Simulation summary

According to Boltzmann equation in PET-OMAD (on a structure that the potential relaxed and DFT didn't), monoclinic HfO2 (P2_1/c) (temperature: 300) has a Tr(κL)/3 at room temperature (BTE, ML interatomic potential) of 11.18 W m⁻¹ K⁻¹. When it is measured, the thermal conductivity is 1.14 W/(m K) (monoclinic).
According to Boltzmann equation in PET-MAD, on a structure that the potential relaxed and DFT didn't, Y3BN3F3 (P63/m) (temperature: 300) has a Tr(κL)/3 at room temperature (BTE, ML interatomic potential) of 5.41 W m⁻¹ K⁻¹, a largest eigenvalue of the κl tensor at room temperature (MLIP + BTE) of 8.10 W m⁻¹ K⁻¹, a min. principal κL (300 K, BTE, MLIP) of 4.07 W m⁻¹ K⁻¹, a lattice thermal conductivity anisotropy ratio κ_max/κ_min at room temperature (BTE, machine-learned potential) of 1.99, a Tr(κL)/3 of the isotope-pure crystal at room temperature from the phonon Boltzmann equation with an ML interatomic potential of 5.47 W m⁻¹ K⁻¹ and an average phonon linewidth as a percentage of frequency at room temperature from a BTE calculation with a machine learning potential (MLP) of 1.4 %.
At the Boltzmann equation in PET-MAD, on a structure that the potential relaxed and DFT didn't level, rhombohedral Rb4CdP2 (R-3m) (temperature: 300) shows a Tr(κL)/3 at room temperature (BTE, ML interatomic potential) of 0.86 W m⁻¹ K⁻¹, a largest eigenvalue of the κl tensor at room temperature (MLIP + BTE) of 0.89 W m⁻¹ K⁻¹, a min. principal κL (300 K, BTE, MLIP) of 0.80 W m⁻¹ K⁻¹, a lattice thermal conductivity anisotropy ratio κ_max/κ_min at room temperature (BTE, machine-learned potential) of 1.11, a Tr(κL)/3 of the isotope-pure crystal at room temperature from the phonon Boltzmann equation with an ML interatomic potential of 0.86 W m⁻¹ K⁻¹ and an average phonon linewidth as a percentage of frequency at room temperature from a BTE calculation with a machine learning potential (MLP) of 4.4 %.
At the Boltzmann equation in PET-MAD, on a structure that the potential relaxed and DFT didn't level, Ba3PbS (Pnma) (temperature: 300) shows a Tr(κL)/3 at room temperature (BTE, ML interatomic potential) of 0.68 W m⁻¹ K⁻¹, a largest eigenvalue of the κl tensor at room temperature (MLIP + BTE) of 0.80 W m⁻¹ K⁻¹, a min. principal κL (300 K, BTE, MLIP) of 0.58 W m⁻¹ K⁻¹, a lattice thermal conductivity anisotropy ratio κ_max/κ_min at room temperature (BTE, machine-learned potential) of 1.39, a Tr(κL)/3 of the isotope-pure crystal at room temperature from the phonon Boltzmann equation with an ML interatomic potential of 0.69 W m⁻¹ K⁻¹ and an average phonon linewidth as a percentage of frequency at room temperature from a BTE calculation with a machine learning potential (MLP) of 2.2 %.
According to Boltzmann equation in PET-MAD, on a structure that the potential relaxed and DFT didn't, cubic Cs2RbSbO3 (P2_13) (temperature: 300) has a Tr(κL)/3 at room temperature (BTE, ML interatomic potential) of 0.52 W m⁻¹ K⁻¹, a largest eigenvalue of the κl tensor at room temperature (MLIP + BTE) of 0.52 W m⁻¹ K⁻¹, a min. principal κL (300 K, BTE, MLIP) of 0.52 W m⁻¹ K⁻¹, a Tr(κL)/3 of the isotope-pure crystal at room temperature from the phonon Boltzmann equation with an ML interatomic potential of 0.52 W m⁻¹ K⁻¹, an average phonon linewidth as a percentage of frequency at room temperature from a BTE calculation with a machine learning potential (MLP) of 7.1 % and a relative coherence contribution to the lattice thermal conductivity at room temperature (BTE, machine-learned potential) of 36 %.
According to Boltzmann equation in PET-MAD, on a structure that the potential relaxed and DFT didn't, monoclinic PtGeSb (P2_1/c) (temperature: 300) has a Tr(κL)/3 at room temperature (BTE, ML interatomic potential) of 9.51 W m⁻¹ K⁻¹, a largest eigenvalue of the κl tensor at room temperature (MLIP + BTE) of 11.89 W m⁻¹ K⁻¹, a min. principal κL (300 K, BTE, MLIP) of 5.88 W m⁻¹ K⁻¹, a lattice thermal conductivity anisotropy ratio κ_max/κ_min at room temperature (BTE, machine-learned potential) of 2.02, a Tr(κL)/3 of the isotope-pure crystal at room temperature from the phonon Boltzmann equation with an ML interatomic potential of 9.62 W m⁻¹ K⁻¹ and an average phonon linewidth as a percentage of frequency at room temperature from a BTE calculation with a machine learning potential (MLP) of 0.6 %.
At the Boltzmann equation in PET-MAD, on a structure that the potential relaxed and DFT didn't level, rhombohedral AgRhO2 (R-3m) (temperature: 300) shows a Tr(κL)/3 at room temperature (BTE, ML interatomic potential) of 56.11 W m⁻¹ K⁻¹, a largest eigenvalue of the κl tensor at room temperature (MLIP + BTE) of 63.24 W m⁻¹ K⁻¹, a min. principal κL (300 K, BTE, MLIP) of 41.86 W m⁻¹ K⁻¹, a lattice thermal conductivity anisotropy ratio κ_max/κ_min at room temperature (BTE, machine-learned potential) of 1.51, a Tr(κL)/3 of the isotope-pure crystal at room temperature from the phonon Boltzmann equation with an ML interatomic potential of 56.83 W m⁻¹ K⁻¹ and an average phonon linewidth as a percentage of frequency at room temperature from a BTE calculation with a machine learning potential (MLP) of 0.8 %.
According to Boltzmann equation in PET-MAD, on a structure that the potential relaxed and DFT didn't, rhombohedral AgIn3Ga2O8 (R-3m) (temperature: 300) has a Tr(κL)/3 at room temperature (BTE, ML interatomic potential) of 12.52 W m⁻¹ K⁻¹, a largest eigenvalue of the κl tensor at room temperature (MLIP + BTE) of 14.53 W m⁻¹ K⁻¹, a min. principal κL (300 K, BTE, MLIP) of 8.50 W m⁻¹ K⁻¹, a lattice thermal conductivity anisotropy ratio κ_max/κ_min at room temperature (BTE, machine-learned potential) of 1.71, a Tr(κL)/3 of the isotope-pure crystal at room temperature from the phonon Boltzmann equation with an ML interatomic potential of 12.65 W m⁻¹ K⁻¹ and an average phonon linewidth as a percentage of frequency at room temperature from a BTE calculation with a machine learning potential (MLP) of 2.2 %.
At the Boltzmann equation in PET-MAD, on a structure that the potential relaxed and DFT didn't level, BaAlBO4 (Pccn) (temperature: 300) shows a Tr(κL)/3 at room temperature (BTE, ML interatomic potential) of 2.06 W m⁻¹ K⁻¹, a largest eigenvalue of the κl tensor at room temperature (MLIP + BTE) of 3.16 W m⁻¹ K⁻¹, a min. principal κL (300 K, BTE, MLIP) of 1.22 W m⁻¹ K⁻¹, a lattice thermal conductivity anisotropy ratio κ_max/κ_min at room temperature (BTE, machine-learned potential) of 2.60, a Tr(κL)/3 of the isotope-pure crystal at room temperature from the phonon Boltzmann equation with an ML interatomic potential of 2.08 W m⁻¹ K⁻¹ and an average phonon linewidth as a percentage of frequency at room temperature from a BTE calculation with a machine learning potential (MLP) of 2.3 %.
At the Boltzmann equation in PET-MAD, on a structure that the potential relaxed and DFT didn't level, rhombohedral Cu2HgSn3S8 (R-3m) (temperature: 300) shows a Tr(κL)/3 at room temperature (BTE, ML interatomic potential) of 1.57 W m⁻¹ K⁻¹, a largest eigenvalue of the κl tensor at room temperature (MLIP + BTE) of 1.96 W m⁻¹ K⁻¹, a min. principal κL (300 K, BTE, MLIP) of 0.78 W m⁻¹ K⁻¹, a lattice thermal conductivity anisotropy ratio κ_max/κ_min at room temperature (BTE, machine-learned potential) of 2.53, a Tr(κL)/3 of the isotope-pure crystal at room temperature from the phonon Boltzmann equation with an ML interatomic potential of 1.58 W m⁻¹ K⁻¹ and an average phonon linewidth as a percentage of frequency at room temperature from a BTE calculation with a machine learning potential (MLP) of 3.1 %.
According to Boltzmann equation in PET-OMAD (on a structure that the potential relaxed and DFT didn't), irarsite (IrAsS) (P2_13) (temperature: 300) has a Tr(κL)/3 at room temperature (BTE, ML interatomic potential) of 37.20 W m⁻¹ K⁻¹, a largest eigenvalue of the κl tensor at room temperature (MLIP + BTE) of 37.20 W m⁻¹ K⁻¹, a min. principal κL (300 K, BTE, MLIP) of 37.2 W m⁻¹ K⁻¹, a lattice thermal conductivity anisotropy ratio κ_max/κ_min at room temperature (BTE, machine-learned potential) of 1.00, a Tr(κL)/3 of the isotope-pure crystal at room temperature from the phonon Boltzmann equation with an ML interatomic potential of 37.60 W m⁻¹ K⁻¹ and an average phonon linewidth as a percentage of frequency at room temperature from a BTE calculation with a machine learning potential (MLP) of 0.3 %.
According to Boltzmann equation in PET-MAD, on a structure that the potential relaxed and DFT didn't, tetragonal PdAu2O4 (I4_1/a) (temperature: 300) has a Tr(κL)/3 at room temperature (BTE, ML interatomic potential) of 25.42 W m⁻¹ K⁻¹, a largest eigenvalue of the κl tensor at room temperature (MLIP + BTE) of 28.34 W m⁻¹ K⁻¹, a min. principal κL (300 K, BTE, MLIP) of 19.6 W m⁻¹ K⁻¹, a lattice thermal conductivity anisotropy ratio κ_max/κ_min at room temperature (BTE, machine-learned potential) of 1.45, a Tr(κL)/3 of the isotope-pure crystal at room temperature from the phonon Boltzmann equation with an ML interatomic potential of 26.13 W m⁻¹ K⁻¹ and an average phonon linewidth as a percentage of frequency at room temperature from a BTE calculation with a machine learning potential (MLP) of 0.5 %.